DFT results

r2SCAN+rVV10 gives InBr [P-3m1] a density of 4.92 g/cm³, an energy above competing phases of 111 meV/atom and a cohesive energy of 2.69 eV/atom. Experiment gives InBr (orthorhombic, Cmcm) a density of 4.96 g/cm³ (298 K).